Relaxed structures from a DFT study of these cases:
- HfCl4 adsorbed on a full inhibitor layer of isopropanol (bound by iPrOH + OH* → C3H7O* + H2O; 5.0 per nm²) on amorphous HfO2 with 6.7 OH per nm²
- the reaction [C3H7O]* + HfCl4 → Cl* + [C3H7O]HfCl3 at a full inhibitor layer of isopropanol (bound by iPrOH + OH* → C3H7O* + H2O; 5.0 per nm²) on amorphous HfO2 with 6.7 OH per nm²
- the reaction HfCl4 → HfCl3* + Cl* at a full inhibitor layer of isopropanol (bound by iPrOH + OH* → C3H7O* + H2O; 5.0 per nm²) on amorphous HfO2 with 6.7 OH per nm²
- the reaction O-H* + HfCl4 → O-HfCl3* + HCl at a full inhibitor layer of isopropanol (bound by iPrOH + OH* → C3H7O* + H2O; 5.0 per nm²) on amorphous HfO2 with 6.7 OH per nm²
- HfCl4 adsorbed on a full inhibitor layer of isopropanol (bound by iPrOH + OH* → C3H7O* + H2O; 5.0 per nm²), less one molecule per cell, on amorphous HfO2 with 6.7 OH per nm²
- the reaction HfCl4 → HfCl3* + Cl* at a full inhibitor layer of isopropanol (bound by iPrOH + OH* → C3H7O* + H2O; 5.0 per nm²), less one molecule per cell, on amorphous HfO2 with 6.7 OH per nm²
- the reaction [C3H7O]* + HfCl4 → Cl* + [C3H7O]HfCl3 at a full inhibitor layer of isopropanol (bound by iPrOH + OH* → C3H7O* + H2O; 5.0 per nm²), less one molecule per cell, on amorphous HfO2 with 6.7 OH per nm²
- the reaction O-H* + HfCl4 → O-HfCl3* + HCl at a full inhibitor layer of isopropanol (bound by iPrOH + OH* → C3H7O* + H2O; 5.0 per nm²), less one molecule per cell, on amorphous HfO2 with 6.7 OH per nm²

They can include metastable forms and reference structures, such as a clean host or a free molecule. Learned potentials proposed many of the starting structures, and made any amorphous part.

A slab (C18Cl4H50Hf29O63), relaxed in r2SCAN+rVV10 with the first 49 atoms held:
164
Lattice="11.0452 0 0 -0.3012 10.8186 0 0 0 32.5" pbc="T T F"
H 3.936 6.808 6
O 4.147 7.473 6.655
H 0.503 1.544 7.021
H 2.618 3.776 7.005
O 1.034 0.885 7.479
O 1.971 3.436 7.627
H 6.892 8.544 7.691
O 1.544 9.102 7.869
O 9.528 8.735 8.066
Hf 3.057 7.979 8.209
H 4.377 10.627 8.22
O 2.018 6.307 8.3
O 4.565 9.685 8.312
O 6.901 8.257 8.61
Hf -0.088 9.996 8.559
O 10.165 4.413 8.75
Hf 2.333 1.742 8.914
O 4.261 1.958 8.916
Hf 1.026 4.792 8.981
H 6.879 6.044 8.958
O 9.872 0.572 9.287
O 6.962 5.309 9.578
O 7.571 2.533 9.751
Hf 8.725 8.243 9.782
O 1.72 0.124 9.932
Hf 5.617 9.168 10.042
O 1.548 3.061 10.13
Hf 8.717 4.309 10.109
O 3.958 7.954 10.117
Hf 5.618 2.347 10.356
O 9.403 6.454 10.389
O 10.53 9.066 10.431
O 5.564 0.263 10.567
Hf 8.797 1.012 10.78
O 7.66 9.826 10.836
O 0.983 5.385 10.872
O 5.046 4.194 10.951
O 6.887 7.56 10.973
O 9.74 2.813 11.216
Hf 6.206 5.764 11.69
O 1.466 8.172 11.661
Hf 0.733 10.249 11.7
Hf -0.152 6.857 11.828
Hf 0.517 3.438 11.92
O 7.726 4.499 11.956
O 4.279 2.079 12.061
O 6.846 1.814 12.203
Hf 3.387 7.977 12.179
O 5.192 9.052 12.168
O 9.955 0.182 12.261
O 0.987 1.487 12.337
O 4.153 6.106 12.33
O 10.265 5.025 12.543
O 2.801 10.183 12.563
Hf 5.153 0.293 12.661
Hf 4.015 4.003 12.711
O 9.391 8.108 12.784
Hf 7.35 8.63 12.786
O 2.1 3.904 13.223
O 6.731 6.823 13.473
O 6.693 10.426 13.505
Hf 7.396 3.125 13.618
O 5.687 4.229 13.673
O 0.436 9.925 13.715
O 0.428 6.827 13.844
Hf 10.761 1.07 13.975
O -0.084 3.144 14.183
O 3.021 8.094 14.246
O 8.824 1.758 14.301
Hf 10.208 5.119 14.515
O 4.424 0.13 14.572
Hf 10.133 8.61 14.711
O 8.245 4.697 14.826
Hf 2.222 10.106 14.787
O 7.881 8.683 14.916
O 6.46 1.815 14.997
Hf 7.884 0.154 15.149
O 1.535 1.223 15.072
H 5.541 5.102 15.099
Hf 1.815 3.335 15.217
O 3.177 5.183 15.267
Hf 1.878 6.8 15.321
O 9.589 10.513 15.365
Hf 7.503 6.58 15.501
O 9.531 6.807 15.464
O 3.817 2.834 15.56
O 0.707 5.042 15.758
O 0.934 8.606 15.773
O 5.723 5.449 16.019
H 5.42 8.443 16.14
Hf 4.931 1.283 16.17
H 7.794 3.384 16.615
O 3.033 10.724 16.744
O 6.621 0.022 16.806
H 10.536 3.046 16.902
Hf 4.096 4.499 16.982
C 5.48 8.616 17.225
H 7.525 9.209 17.178
O 2.232 3.562 17.361
O 7.774 6.663 17.449
H 0.36 10.395 17.4
H 9.994 8.209 17.491
H 4.506 8.988 17.533
H 0.439 1.727 17.614
H 8.085 1.933 17.621
O 5.349 2.864 17.568
C 7.814 2.993 17.627
C 6.571 9.604 17.55
Cl 2.651 6.791 17.681
H 5.672 7.679 17.741
C 0.018 2.714 17.802
H 2.379 1.319 17.872
H 9.556 5.771 17.925
C 2.644 0.261 17.974
H 8.588 3.533 18.17
C 1.094 3.691 18.246
H 0.725 4.717 18.16
C 1.088 10.269 18.202
C 8.879 6.538 18.337
H 1.329 9.21 18.28
C 6.521 3.244 18.355
H 6.448 4.323 18.49
C 9.672 7.83 18.461
H 10.318 2.605 18.586
H 4.486 0.724 19.027
H 4.546 6.074 18.988
H 10.577 7.652 19.047
H 9.09 8.601 18.968
C 6.76 9.886 19.019
C 3.59 0.107 19.145
O 4.461 5.099 19.079
H 0.628 10.59 19.141
H 7.587 10.583 19.171
H 3.58 9.884 19.287
H 6.992 8.954 19.532
H 5.858 10.28 19.479
H 6.677 1.504 19.603
C 6.483 2.569 19.703
C 1.512 3.416 19.667
H 7.892 5.135 19.671
C 8.399 6.098 19.709
H 1.858 2.389 19.793
H 2.317 4.079 19.961
H 3.097 0.437 20.06
H 7.694 6.824 20.12
H 5.521 2.712 20.186
H 0.678 3.595 20.348
H 7.253 2.992 20.354
H 9.238 6.01 20.403
Cl 4.715 7.686 20.482
Hf 4.352 5.323 21.23
H 4.11 1.453 21.587
O 4.098 3.485 21.625
H 1.847 2.246 22.272
C 4.01 2.257 22.329
Cl 2.347 5.997 22.27
Cl 6.301 5.476 22.545
H 6.116 2.246 22.813
C 2.653 2.16 23.001
C 5.155 2.149 23.318
H 2.556 1.203 23.516
H 2.539 2.964 23.729
H 5.12 1.182 23.822
H 5.085 2.94 24.067

A slab (C18H50Hf28O63), relaxed in r2SCAN+rVV10 with the first 49 atoms held:
159
Lattice="11.0452 0 0 -0.3012 10.8186 0 0 0 30" pbc="T T F"
H 3.936 6.808 6
O 4.147 7.473 6.655
H 0.503 1.544 7.021
H 2.618 3.776 7.005
O 1.034 0.885 7.479
O 1.971 3.436 7.627
H 6.892 8.544 7.691
O 1.544 9.102 7.87
O 9.528 8.735 8.066
Hf 3.057 7.979 8.209
H 4.377 10.627 8.22
O 2.018 6.307 8.3
O 4.565 9.685 8.312
O 6.901 8.257 8.61
Hf -0.088 9.996 8.559
O 10.165 4.413 8.75
Hf 2.333 1.742 8.914
O 4.261 1.958 8.916
Hf 1.026 4.792 8.981
H 6.879 6.044 8.958
O 9.872 0.572 9.287
O 6.962 5.309 9.578
O 7.571 2.533 9.751
Hf 8.725 8.243 9.782
O 1.72 0.124 9.932
Hf 5.617 9.168 10.042
O 1.548 3.061 10.13
Hf 8.717 4.309 10.109
O 3.958 7.954 10.117
Hf 5.618 2.347 10.356
O 9.403 6.454 10.389
O 10.53 9.066 10.431
O 5.564 0.263 10.567
Hf 8.797 1.012 10.78
O 7.66 9.826 10.836
O 0.983 5.385 10.872
O 5.046 4.194 10.951
O 6.887 7.56 10.973
O 9.74 2.813 11.216
Hf 6.206 5.764 11.69
O 1.466 8.172 11.661
Hf 0.733 10.249 11.7
Hf -0.152 6.857 11.828
Hf 0.517 3.438 11.92
O 7.726 4.499 11.956
O 4.279 2.079 12.061
O 6.846 1.814 12.203
Hf 3.387 7.977 12.179
O 5.192 9.052 12.168
O 9.961 0.186 12.264
O 0.997 1.492 12.353
O 4.171 6.119 12.354
O 10.259 5.029 12.55
O 2.788 10.199 12.559
Hf 5.154 0.298 12.651
Hf 4.037 3.965 12.819
O 9.399 8.125 12.797
Hf 7.36 8.64 12.777
O 2.068 4.003 13.165
O 6.787 6.841 13.481
O 6.706 10.431 13.503
Hf 7.444 3.154 13.582
O 5.782 4.313 13.646
O 0.442 9.929 13.724
O 0.432 6.841 13.838
Hf 10.761 1.076 13.983
O -0.071 3.152 14.182
O 3.031 8.128 14.24
O 8.833 1.764 14.316
Hf 10.249 5.134 14.52
O 4.452 0.045 14.568
Hf 10.148 8.627 14.711
O 8.291 4.717 14.847
Hf 2.234 10.099 14.772
O 3.829 2.789 14.928
O 6.469 1.85 14.954
H 5.639 5.126 15.015
O 7.897 8.703 14.954
O 1.513 1.231 15.099
Hf 1.856 3.334 15.127
O 3.236 5.217 15.147
Hf 7.864 0.167 15.153
Hf 1.913 6.798 15.295
O 9.583 10.523 15.375
Hf 7.56 6.613 15.496
O 9.583 6.829 15.492
O 0.759 5.042 15.758
O 0.97 8.602 15.795
O 5.776 5.536 15.928
Hf 4.833 1.446 15.989
H 5.779 8.456 16.132
O 6.472 0.088 16.738
H 7.801 3.448 16.678
O 3.015 10.816 16.753
Hf 4.121 4.881 16.983
H 4.346 8.841 17.043
H 10.716 3.283 17.107
C 5.412 8.646 17.147
O 2.44 3.536 17.224
O 2.79 6.59 17.181
H 0.292 10.497 17.297
O 5.215 2.999 17.422
H 7.863 1.86 17.494
O 7.827 6.635 17.488
H 10.342 7.726 17.538
H 8.167 9.223 17.494
C 7.699 2.931 17.629
C 6.111 9.863 17.727
H 5.573 7.759 17.758
H 2.314 1.369 17.883
H 9.416 5.39 17.853
C 2.573 0.311 17.951
H 0.386 1.915 17.978
C 0.186 2.985 18.022
H 2.703 7.068 18.006
C 0.992 10.334 18.116
H 1.194 4.855 18.192
H 1.194 9.264 18.173
C 6.367 3.216 18.287
H 8.478 3.299 18.296
C 1.452 3.792 18.256
C 8.915 6.259 18.312
C 7.503 9.616 18.266
H 6.351 4.278 18.524
C 9.981 7.34 18.488
H 5.502 10.242 18.551
H 7.924 10.542 18.667
O 4.568 5.49 18.797
H 10.543 3.165 18.85
H 10.843 6.906 19.007
H 0.51 10.645 19.048
H 4.323 0.779 19.13
H 9.617 8.171 19.094
H 7.472 8.869 19.059
C 3.461 0.116 19.165
H 3.508 9.903 19.22
H 6.32 1.363 19.396
H 3.297 7.891 19.452
C 6.213 2.435 19.577
C 2.035 3.491 19.627
H 7.673 5.057 19.628
H 3.01 3.961 19.742
C 8.414 5.85 19.691
H 2.145 2.417 19.783
H 5.542 6.989 19.766
C 4.704 6.296 19.938
H 5.248 2.627 20.045
H 2.913 0.334 20.084
H 2.566 6.465 20.237
H 7.95 6.706 20.189
C 3.445 7.116 20.207
H 7 2.727 20.278
H 9.242 5.504 20.316
H 1.369 3.88 20.402
H 5.929 4.841 20.97
C 5.045 5.446 21.157
H 3.517 7.633 21.166
H 4.216 4.782 21.411
H 5.244 6.087 22.018

A slab (C18Cl4H50Hf29O63), relaxed in r2SCAN+rVV10 with the first 49 atoms held:
164
Lattice="11.0452 0 0 -0.3012 10.8186 0 0 0 32.5" pbc="T T F"
H 3.936 6.808 6
O 4.147 7.473 6.655
H 0.503 1.544 7.021
H 2.618 3.776 7.005
O 1.034 0.885 7.479
O 1.971 3.436 7.627
H 6.892 8.544 7.691
O 1.544 9.102 7.869
O 9.528 8.735 8.066
Hf 3.057 7.979 8.209
H 4.377 10.627 8.22
O 2.018 6.307 8.3
O 4.565 9.685 8.312
O 6.901 8.257 8.61
Hf -0.088 9.996 8.559
O 10.165 4.413 8.75
Hf 2.333 1.742 8.914
O 4.261 1.958 8.916
Hf 1.026 4.792 8.981
H 6.879 6.044 8.958
O 9.872 0.572 9.287
O 6.962 5.309 9.578
O 7.571 2.533 9.751
Hf 8.725 8.243 9.782
O 1.72 0.124 9.932
Hf 5.617 9.168 10.042
O 1.548 3.061 10.13
Hf 8.717 4.309 10.109
O 3.958 7.954 10.117
Hf 5.618 2.347 10.356
O 9.403 6.454 10.389
O 10.53 9.066 10.431
O 5.564 0.263 10.567
Hf 8.797 1.012 10.78
O 7.66 9.826 10.836
O 0.983 5.385 10.872
O 5.046 4.194 10.951
O 6.887 7.56 10.973
O 9.74 2.813 11.216
Hf 6.206 5.764 11.69
O 1.466 8.172 11.661
Hf 0.733 10.249 11.7
Hf -0.152 6.857 11.828
Hf 0.517 3.438 11.92
O 7.726 4.499 11.956
O 4.279 2.079 12.061
O 6.846 1.814 12.203
Hf 3.387 7.977 12.179
O 5.192 9.052 12.168
O 9.97 0.185 12.251
O 1 1.495 12.347
O 4.175 6.119 12.355
O 10.27 5.035 12.569
O 2.808 10.212 12.573
Hf 5.147 0.295 12.666
Hf 4.035 3.961 12.806
O 9.386 8.119 12.795
Hf 7.36 8.68 12.763
O 2.074 3.985 13.165
O 6.771 6.846 13.465
O 6.71 10.452 13.5
Hf 7.445 3.134 13.585
O 5.777 4.294 13.64
O 0.462 9.92 13.717
O 0.39 6.864 13.861
Hf 10.776 1.077 13.977
O -0.064 3.163 14.203
O 3.027 8.125 14.225
O 8.845 1.767 14.321
Hf 10.244 5.149 14.545
O 4.499 0.048 14.605
Hf 10.16 8.603 14.713
O 8.271 4.728 14.815
Hf 2.255 10.12 14.784
O 7.854 8.697 14.926
O 6.486 1.842 14.976
O 3.837 2.754 14.99
H 5.584 5.083 14.994
O 1.523 1.222 15.092
Hf 1.866 3.345 15.145
Hf 7.887 0.161 15.17
O 3.208 5.188 15.155
Hf 1.922 6.813 15.3
O 9.599 10.507 15.307
Hf 7.49 6.604 15.368
O 9.515 6.832 15.557
O 0.757 5.071 15.772
O 0.962 8.605 15.795
O 5.734 5.538 15.883
Hf 4.879 1.459 16.051
O 3.345 0.002 16.748
H 7.829 3.34 16.731
O 6.732 0.19 16.914
H 10.682 3.349 17.044
Hf 4.094 4.896 17.017
O 2.888 6.719 17.118
H 8.655 9.267 17.12
O 2.428 3.542 17.235
O 5.23 3.059 17.449
H 0.363 10.292 17.365
H 2.2 1.35 17.764
H 0.324 1.921 17.847
C 7.7 3.106 17.786
Cl 7.374 6.87 17.832
H 9.186 0.028 17.922
C 2.576 0.34 17.924
C 0.137 2.992 17.946
H 2.879 7.24 17.922
H 6.322 9.183 17.851
H 7.892 2.046 17.95
C 8.349 9.891 17.953
C 6.846 10.128 17.999
H 6.337 4.626 18.194
H 1.188 4.83 18.241
C 1.097 10.243 18.167
C 6.339 3.536 18.279
H 8.438 3.686 18.344
C 1.412 3.76 18.257
H 10.49 7.865 18.35
H 1.421 9.206 18.261
H 10.429 6.112 18.433
H 10.486 3.12 18.774
H 4.738 8.069 18.785
O 4.307 5.472 18.874
H 8.661 9.37 18.858
H 4.226 1.156 19.046
C 10.684 7.011 18.998
C 3.504 0.339 19.118
H 0.609 10.543 19.098
H 0.705 6.986 19.245
H 3.727 10.205 19.163
C 6.552 10.658 19.387
H 5.84 0.195 19.508
C 1.931 3.367 19.627
H 7.552 0.631 19.658
C 6.102 3.203 19.737
C 4.303 7.734 19.727
H 3.217 7.892 19.712
H 1.911 2.288 19.763
H 2.942 3.734 19.778
H 6.226 2.145 19.94
H 5.102 3.506 20.034
C 4.629 6.27 19.984
H 8.793 7.039 19.988
H 2.957 0.472 20.053
H 5.715 6.188 20.143
H 6.701 9.835 20.093
C 9.852 7.073 20.258
H 1.29 3.807 20.396
H 6.822 3.75 20.352
H 4.697 8.361 20.53
H 9.982 4.995 20.777
O 10.056 8.34 20.905
Cl 10.286 0.989 21.014
H 2.827 5.867 21.101
C 3.909 5.794 21.239
C 10.175 5.966 21.239
H 4.155 4.762 21.486
H 0.182 6.008 21.531
H 9.559 6.045 22.136
H 4.189 6.422 22.087
Hf 9.925 9.743 22.116
Cl 7.887 9.489 23.201
Cl 0.646 9.567 23.616

A slab (C15ClH43Hf28O62), relaxed in r2SCAN+rVV10 with the first 49 atoms held:
149
Lattice="11.0452 0 0 -0.3012 10.8186 0 0 0 32.5" pbc="T T F"
H 3.936 6.808 6
O 4.147 7.473 6.655
H 0.503 1.544 7.021
H 2.618 3.776 7.005
O 1.034 0.885 7.479
O 1.971 3.436 7.627
H 6.892 8.544 7.691
O 1.544 9.102 7.869
O 9.528 8.735 8.066
Hf 3.057 7.979 8.209
H 4.377 10.627 8.22
O 2.018 6.307 8.3
O 4.565 9.685 8.312
O 6.901 8.257 8.61
Hf -0.088 9.996 8.559
O 10.165 4.413 8.75
Hf 2.333 1.742 8.914
O 4.261 1.958 8.916
Hf 1.026 4.792 8.981
H 6.879 6.044 8.958
O 9.872 0.572 9.287
O 6.962 5.309 9.578
O 7.571 2.533 9.751
Hf 8.725 8.243 9.782
O 1.72 0.124 9.932
Hf 5.617 9.168 10.042
O 1.548 3.061 10.13
Hf 8.717 4.309 10.109
O 3.958 7.954 10.117
Hf 5.618 2.347 10.356
O 9.403 6.454 10.389
O 10.53 9.066 10.431
O 5.564 0.263 10.567
Hf 8.797 1.012 10.78
O 7.66 9.826 10.836
O 0.983 5.385 10.872
O 5.046 4.194 10.951
O 6.887 7.56 10.973
O 9.74 2.813 11.216
Hf 6.206 5.764 11.69
O 1.466 8.172 11.661
Hf 0.733 10.249 11.7
Hf -0.152 6.857 11.828
Hf 0.517 3.438 11.92
O 7.726 4.499 11.956
O 4.279 2.079 12.061
O 6.846 1.814 12.203
Hf 3.387 7.977 12.179
O 5.192 9.052 12.168
O 9.97 0.184 12.25
O 1 1.494 12.344
O 4.174 6.117 12.35
O 10.269 5.035 12.565
O 2.809 10.21 12.571
Hf 5.146 0.293 12.666
Hf 4.036 3.966 12.801
O 9.386 8.121 12.795
Hf 7.359 8.673 12.766
O 2.077 3.976 13.165
O 6.774 6.84 13.47
O 6.709 10.448 13.499
Hf 7.441 3.133 13.589
O 5.771 4.288 13.649
O 0.461 9.919 13.715
O 0.394 6.864 13.856
Hf 10.773 1.077 13.973
O -0.067 3.161 14.196
O 3.03 8.124 14.224
O 8.843 1.766 14.321
Hf 10.24 5.147 14.54
O 4.494 0.044 14.607
Hf 10.162 8.603 14.712
O 8.269 4.724 14.82
Hf 2.25 10.116 14.785
O 7.853 8.694 14.932
O 6.486 1.835 14.984
O 3.832 2.752 15.028
H 5.582 5.099 15.005
O 1.518 1.221 15.092
Hf 1.861 3.343 15.144
O 3.21 5.187 15.146
Hf 7.888 0.155 15.167
Hf 1.922 6.81 15.295
O 9.6 10.507 15.303
Hf 7.499 6.602 15.384
O 9.522 6.83 15.542
O 0.758 5.069 15.757
O 0.968 8.605 15.793
O 5.734 5.546 15.897
Hf 4.879 1.443 16.058
H 7.813 3.334 16.75
O 3.027 10.811 16.756
O 6.735 0.155 16.91
H 10.631 3.367 17.044
Hf 4.085 4.882 17.01
O 2.879 6.703 17.118
H 8.702 9.271 17.127
O 2.393 3.566 17.243
H 0.313 10.379 17.311
O 5.215 3.048 17.454
H 2.212 1.375 17.758
H 0.325 1.936 17.788
C 7.68 3.078 17.801
H 6.363 9.126 17.814
H 9.181 0.032 17.934
C 2.546 0.349 17.918
H 7.861 2.013 17.94
C 0.106 2.995 17.927
Cl 7.48 6.813 17.859
H 2.854 7.214 17.927
C 8.368 9.882 17.959
C 6.86 10.083 17.983
C 1.02 10.303 18.135
C 1.364 3.789 18.247
H 6.326 4.599 18.228
H 1.12 4.857 18.219
H 1.286 9.25 18.249
C 6.321 3.508 18.295
H 8.419 3.642 18.37
H 10.458 3.081 18.765
H 4.756 8.053 18.76
O 4.311 5.458 18.867
H 8.68 9.359 18.862
H 0.52 10.637 19.049
C 3.446 0.315 19.133
H 4.198 1.105 19.079
H 3.635 10.163 19.193
C 6.525 10.589 19.37
H 5.797 0.084 19.472
C 1.877 3.414 19.625
H 7.487 0.592 19.651
C 6.065 3.149 19.743
C 4.326 7.72 19.706
H 3.239 7.873 19.694
H 1.888 2.334 19.758
H 2.878 3.805 19.783
H 6.145 2.081 19.916
H 5.073 3.478 20.038
C 4.657 6.258 19.966
H 2.882 0.468 20.055
H 5.745 6.177 20.105
H 6.701 9.772 20.072
H 6.798 3.653 20.378
H 1.218 3.84 20.386
H 4.721 8.352 20.504
H 2.875 5.876 21.126
C 3.958 5.791 21.237
H 4.2 4.757 21.478
H 4.265 6.415 22.079

A molecule (C3Cl3H7HfO), relaxed in r2SCAN+rVV10:
15
C3Cl3H7HfO
C 1.284 -1.281 0.076
C 0.241 -0.502 -0.7
C 0.82 0.678 -1.455
O -0.747 -0.025 0.209
H 0.824 -2.107 0.618
H 2.033 -1.688 -0.605
H 1.786 -0.626 0.791
H -0.279 -1.169 -1.397
H 1.327 1.353 -0.764
H 1.543 0.334 -2.195
H 0.033 1.23 -1.97
Hf -1.884 0.727 1.473
Cl -3.325 -0.926 2.251
Cl -0.583 1.555 3.213
Cl -3.074 2.447 0.456

A slab (C15Cl4H44Hf29O63), relaxed in r2SCAN+rVV10 with the first 49 atoms held:
155
Lattice="11.0452 0 0 -0.3012 10.8186 0 0 0 30" pbc="T T F"
H 3.936 6.808 6
O 4.147 7.473 6.655
H 0.503 1.544 7.021
H 2.618 3.776 7.005
O 1.034 0.885 7.479
O 1.971 3.436 7.627
H 6.892 8.544 7.691
O 1.544 9.102 7.87
O 9.528 8.735 8.066
Hf 3.057 7.979 8.209
H 4.377 10.627 8.22
O 2.018 6.307 8.3
O 4.565 9.685 8.312
O 6.901 8.257 8.61
Hf -0.088 9.996 8.559
O 10.165 4.413 8.75
Hf 2.333 1.742 8.914
O 4.261 1.958 8.916
Hf 1.026 4.792 8.981
H 6.879 6.044 8.958
O 9.872 0.572 9.287
O 6.962 5.309 9.578
O 7.571 2.533 9.751
Hf 8.725 8.243 9.782
O 1.72 0.124 9.932
Hf 5.617 9.168 10.042
O 1.548 3.061 10.13
Hf 8.717 4.309 10.109
O 3.958 7.954 10.117
Hf 5.618 2.347 10.356
O 9.403 6.454 10.389
O 10.53 9.066 10.431
O 5.564 0.263 10.567
Hf 8.797 1.012 10.78
O 7.66 9.826 10.836
O 0.983 5.385 10.872
O 5.046 4.194 10.951
O 6.887 7.56 10.973
O 9.74 2.813 11.216
Hf 6.206 5.764 11.69
O 1.466 8.172 11.661
Hf 0.733 10.249 11.7
Hf -0.152 6.857 11.828
Hf 0.517 3.438 11.92
O 7.726 4.499 11.956
O 4.279 2.079 12.061
O 6.846 1.814 12.203
Hf 3.387 7.977 12.179
O 5.192 9.052 12.168
O 9.963 0.174 12.267
O 0.994 1.489 12.351
O 4.173 6.112 12.352
O 2.787 10.183 12.546
Hf 5.147 0.298 12.632
O 10.281 5.032 12.584
Hf 7.373 8.685 12.749
Hf 4.042 3.972 12.821
O 9.406 8.102 12.787
O 2.078 3.964 13.165
O 6.739 6.884 13.479
O 6.697 10.461 13.472
Hf 7.473 3.141 13.591
O 5.797 4.294 13.638
O 0.451 9.913 13.73
O 0.395 6.864 13.888
Hf 10.787 1.069 13.992
O -0.061 3.155 14.221
O 3.025 8.12 14.238
O 8.861 1.748 14.276
O 4.435 0.104 14.525
Hf 10.241 5.15 14.563
Hf 10.15 8.612 14.727
O 8.289 4.713 14.844
O 7.929 8.762 14.84
Hf 2.248 10.091 14.774
O 6.54 1.863 15.026
O 3.875 2.817 15.017
H 5.733 4.943 15.024
Hf 7.9 0.143 15.122
O 1.559 1.218 15.09
Hf 1.867 3.331 15.145
O 3.228 5.206 15.125
Hf 1.924 6.801 15.328
Hf 7.468 6.664 15.403
O 9.619 10.525 15.392
O 9.502 6.84 15.592
O 0.764 5.055 15.793
O 0.979 8.604 15.835
O 5.841 5.396 15.93
Hf 4.88 1.416 16.004
O 3.163 10.713 16.725
O 6.206 10.746 16.676
Hf 4.15 4.79 16.946
H 7.773 3.473 17
H 6.019 9.838 16.952
H 10.754 3.343 17.123
O 2.462 3.465 17.219
O 2.922 6.589 17.157
O 7.095 7.484 17.178
O 5.213 2.9 17.495
H 7.861 1.794 17.59
H 9.473 8.705 17.648
H 0.707 10.778 17.684
H 0.388 1.871 17.857
C 7.652 2.829 17.872
C 0.215 2.938 18.001
H 9.362 6.192 18.041
H 2.847 7.03 18.004
C 2.827 10.629 18.113
H 3.781 8.718 18.228
H 1.226 9.171 18.153
H 8.148 9.743 18.226
C 1.519 3.655 18.297
C 1.379 10.233 18.349
H 1.319 4.732 18.372
C 7.764 7.604 18.41
C 8.692 8.814 18.405
H 3.287 0.811 18.54
C 6.27 2.97 18.486
H 8.392 3.116 18.621
H 7.87 5.47 18.678
C 8.536 6.332 18.744
H 10.584 3.061 18.847
O 4.532 5.332 18.796
C 3.773 9.651 18.794
H 4.798 10.024 18.822
H 6.193 3.962 18.929
H 6.171 0.931 19.181
H 7.005 7.76 19.19
H 9.216 8.894 19.365
H 1.104 10.448 19.385
H 4.935 7.2 19.512
C 6.032 1.941 19.574
H 2.142 2.06 19.613
C 2.11 3.151 19.604
H 3.117 3.54 19.75
H 8.948 6.374 19.756
H 2.44 6.843 19.778
H 3.459 9.447 19.821
C 4.558 6.233 19.875
H 5.026 2.03 19.986
H 6.752 2.086 20.383
H 1.484 3.474 20.439
H 6.526 5.623 20.549
C 3.174 6.451 20.487
Cl 9.866 0.943 20.656
H 2.78 5.515 20.884
C 5.513 5.712 20.942
H 5.185 4.726 21.282
H 3.243 7.17 21.306
Cl -0.088 8.319 21.566
H 5.538 6.384 21.802
Cl 7.184 9.032 21.781
Hf 9.314 9.893 21.977
Cl 9.576 10.564 24.16
